Simulation summary

crystal; case; functional; remark; ¹¹⁵In quadrupolar coupling constant C_Q [MHz]
amorphous InGaZnO4 (cooled at 270 K/ps); In atom (bonded to 5 O at 2.06 to 2.27 Å), defect-free, quenched sample 2; HSE06 on r²SCAN geometries; "such values missed their lab check, which had only other elements; a learned potential made the glass"; 442